According to r2SCAN, the 197Au Mössbauer spectrum of FePt2Au in R-3m has a Mössbauer quadrupole splitting of gold of 0.50 mm/s, an EFG tensor eigenvalue V_zz for Au of 4.71 ×10²¹ V/m² and an asymmetry parameter of the electric field gradient at Au of 0.00.
At the r2SCAN level, the 193Ir Mössbauer spectrum of Ni3Ir in P63/mmc shows a Mössbauer quadrupole splitting of iridium of 0.16 mm/s, an EFG tensor eigenvalue V_zz for Ir of 1.04 ×10²¹ V/m² and an asymmetry parameter of the electric field gradient at Ir of 0.00.
At the r2SCAN level, the 197Au Mössbauer spectrum of PdAu2Sn4 in R-3m shows a Mössbauer quadrupole splitting of gold of -0.82 mm/s, an EFG tensor eigenvalue V_zz for Au of -7.73 ×10²¹ V/m² and an asymmetry parameter of the electric field gradient at Au of 0.02.
At the r2SCAN+rVV10 level, the 197Au Mössbauer spectrum of Cs₄Au₂BiAs in Amm2, No. 38 shows a Mössbauer quadrupole splitting of gold of -5.20 mm/s, an EFG tensor eigenvalue V_zz for Au of -49.0 ×10²¹ V/m² and an asymmetry parameter of the electric field gradient at Au of 0.10.
According to r2SCAN, the 197Au Mössbauer spectrum of Ca4Pt3Au in Pmm2 has a Mössbauer quadrupole splitting of gold of 2.16 mm/s, an EFG tensor eigenvalue V_zz for Au of 19.9 ×10²¹ V/m² and an asymmetry parameter of the electric field gradient at Au of 0.38.
At the r2SCAN level, the 197Au Mössbauer spectrum of Pd14AuSn in Amm2 shows a Mössbauer quadrupole splitting of gold of 1.29 mm/s, an EFG tensor eigenvalue V_zz for Au of 12.0 ×10²¹ V/m² and an asymmetry parameter of the electric field gradient at Au of 0.29.
At the r2SCAN level, the 193Ir Mössbauer spectrum of Zr3Ir2CuGa2Al in Amm2 shows a Mössbauer quadrupole splitting of iridium of 6.28 mm/s, an EFG tensor eigenvalue V_zz for Ir of 40.5 ×10²¹ V/m² and an asymmetry parameter of the electric field gradient at Ir of 0.20.
According to r2SCAN, the 197Au Mössbauer spectrum of Zr₃Co₂AuAl₃ in P6̄2m, No. 189 has a Mössbauer quadrupole splitting of gold of 2.96 mm/s, an EFG tensor eigenvalue V_zz for Au of 27.9 ×10²¹ V/m² and an asymmetry parameter of the electric field gradient at Au of 0.00.
According to r2SCAN, the 197Au Mössbauer spectrum of Ca₁₁Au₄Sn₉ in Cmmm, No. 65 has a Mössbauer quadrupole splitting of gold of 2.41 mm/s, an EFG tensor eigenvalue V_zz for Au of 21.8 ×10²¹ V/m² and an asymmetry parameter of the electric field gradient at Au of 0.51.
According to r2SCAN, the 193Ir Mössbauer spectrum of LaIr₃Si₂ in P6/mmm, No. 191 has a Mössbauer quadrupole splitting of iridium of 1.64 mm/s, an EFG tensor eigenvalue V_zz for Ir of 10.0 ×10²¹ V/m² and an asymmetry parameter of the electric field gradient at Ir of 0.62.
At the r2SCAN level, the 193Ir Mössbauer spectrum of VFe₄Ir in C2/m, No. 12 shows a Mössbauer quadrupole splitting of iridium of 0.65 mm/s, an EFG tensor eigenvalue V_zz for Ir of 3.80 ×10²¹ V/m² and an asymmetry parameter of the electric field gradient at Ir of 0.83.
According to r2SCAN, the 193Ir Mössbauer spectrum of MgZrIr₄Zn₂ in P4/mmm, No. 123 has a Mössbauer quadrupole splitting of iridium of -0.38 mm/s, an EFG tensor eigenvalue V_zz for Ir of -2.45 ×10²¹ V/m² and an asymmetry parameter of the electric field gradient at Ir of 0.00.
At the r2SCAN level, the 193Ir Mössbauer spectrum of Sc3Ir2Ga9 in Immm shows a Mössbauer quadrupole splitting of iridium of -1.55 mm/s, an EFG tensor eigenvalue V_zz for Ir of -9.10 ×10²¹ V/m² and an asymmetry parameter of the electric field gradient at Ir of 0.80.
At the r2SCAN level, the 193Ir Mössbauer spectrum of Ba₂IrO₆ in P6₃mc, No. 186 shows a Mössbauer quadrupole splitting of iridium of 0.38 mm/s, an EFG tensor eigenvalue V_zz for Ir of 2.44 ×10²¹ V/m² and an asymmetry parameter of the electric field gradient at Ir of 0.00.
According to r2SCAN, the 193Ir Mössbauer spectrum of CaIrF6 in C2/m has a Mössbauer quadrupole splitting of iridium of -7.18 mm/s, an EFG tensor eigenvalue V_zz for Ir of -46.6 ×10²¹ V/m² and an asymmetry parameter of the electric field gradient at Ir of 0.01.
According to r2SCAN, the 193Ir Mössbauer spectrum of Li₂IrPtCd₂In₂ in P4̄m2, No. 115 has a Mössbauer quadrupole splitting of iridium of -0.19 mm/s, an EFG tensor eigenvalue V_zz for Ir of -1.23 ×10²¹ V/m² and an asymmetry parameter of the electric field gradient at Ir of 0.00.